compound; space group; theory; cell volume per atom [A^3/atom]
PbSiGe2; Pmm2; DFT-PBEsol; 26.1